crystal  symmetry  case  method  remark  result
AlWV  #156  (11-20) slab, film 4.3 angstroms in thickness  r²SCAN  -  average nearest-neighbor distance 2.471 Å; film thickness measured between the outermost atomic centers 2.097 Å; minimum atomic pair distance r<sub>min</sub> 2.366 Å
Al<sub>5</sub>PdY  #123  Zn incorporated on the Pd sublattice (ZnPd), 1 in every 4 substituted  r²SCAN  -  substitution energy E<sub>sub</sub> 2.69 eV
AlB<sub>2</sub>PAs<sub>2</sub>  #44  (1 0 0) slab, film 3.5 angstroms in thickness  SCAN  -  valence band maximum below the vacuum level 5.82 eV
InAu<sub>5</sub>Ca<sub>4</sub>  #123  (1 1 0) slab, film 10.1 angstroms in thickness  HISS  -  computed bandgap energy 0.00 eV
Al<sub>5</sub>Ni<sub>2</sub>  -  (001)-oriented film, thickness: approx. 10 Å  LDA  -  density of states within about 0.2 eV of the Fermi energy 0.393 states/eV per atom
Ca<sub>2</sub>CdAsBi  #36  (1 1 0) slab, film 8.6 angstroms in thickness  HISS  -  computed minimum vertical band gap 0.900 eV
Cr<sub>2</sub>W  -  (001)-oriented film, ~13 Å thick, outermost Cr replaced by Mo  LDA  -  density of states within about 0.2 eV of the Fermi energy 0.814 states/eV per atom
AlCoMn<sub>2</sub>  #99  (1 1 0) slab, film 4.0 angstroms in thickness  HSE06  -  workfunction 4.36 eV
Pd<sub>9</sub>FeZr<sub>2</sub>  #123  -  r²SCAN  -  density of states within about 0.4 eV of the Fermi energy 0.348 states/eV per atom; spin polarization near the Fermi level -24.60 %; largest atomic spin magnetic moment 3.699 μB
GaNi<sub>2</sub>Y  #194  (11-20) slab, film 10.2 angstroms in thickness  GAM  doubtful: it includes the strain energy of another functional's geometry  E<sub>surf</sub> 1.47 J m-2
ZnRhSc<sub>2</sub>  #123  (1 1 0) slab, film 6.8 angstroms in thickness  r²SCAN  -  average nearest-neighbor distance 2.746 Å; film thickness measured between the outermost atomic centers 4.651 Å; minimum atomic pair distance r<sub>min</sub> 2.626 Å
Al<sub>2</sub>ScSi  #119  -  PET-MAD-S 1.6 (machine-learned potential)  without LO-TO splitting  highest optical phonon frequency at Γ 366 cm⁻¹
V<sub>2</sub>Ti<sub>3</sub>N<sub>4</sub>  #12  (1 1 0) slab, film 11.1 angstroms in thickness  PET-OMat-S (machine-learned potential)  -  E<sub>surf</sub> 2.84 J m-2
Pb<sub>4</sub>Sr<sub>2</sub>Te<sub>3</sub>Se<sub>3</sub>  #12  -  HSE06  -  mixing enthalpy with respect to P-3m1 SrPb<sub>2</sub>Te<sub>3</sub> and P-3m1 SrPb<sub>2</sub>Se<sub>3</sub> 22.10 meV atom⁻¹
PbSnSeTe  #119  -  r²SCAN  -  cell volume per atom 31.1 Å^3/atom
cubic perovskite FeCsF<sub>3</sub>  -  neutral H at an interstitial site (H<sub>i</sub>), pure-element reservoirs, 35-atom supercell  r²SCAN+rVV10  doubtful: it includes the strain energy of another functional's geometry  formation energy 2.42 eV
CdI2-type silicon disulfide  -  2D slab, 2L  HSE06+D3  doubtful: two programs disagree under rVV10  harmonic average of the effective mass of holes over crystal directions 0.315 m_0
PtIr<sub>3</sub>Ge<sub>4</sub>  #6  neutral vacancy on the Pt sublattice (VPt), 32-atom supercell  GGA-PBEsol  -  density of states within about 0.4 eV of the Fermi energy 0.368 states/eV per atom
MoWSe<sub>2</sub>Te<sub>2</sub>  -  neutral vacancy on the Te sublattice (VTe) in a sheet, 36-atom supercell  HSE06  -  computed largest E<sub>g</sub> near the Fermi energy 1.434 eV; computed HOMO-LUMO gap 1.434 eV
cobalt(II) hexafluoroantimonate  #2  2D slab, 1-layer slab  GAM  -  magnetization M 0.20 μ_B/atom
cesium strontium fluoride  #127  -  HISS  -  computed largest E<sub>g</sub> near the Fermi energy 9.501 eV; computed HOMO-LUMO gap 9.501 eV
Y2SnN  R-3m  (11-20) surface, 3.5 Å film  LDA  -  workfunction 2.93 eV
Pt<sub>2</sub>Ge  #139  -  r²SCAN  -  a 3.972 Å; unit-cell edge length c 6.314 Å
LaFeAl11  P-1  neutral Al interstitial, 26-atom cell, from the pure elements  HSE06  doubtful: it includes the strain energy of another functional's geometry  formation energy 2.45 eV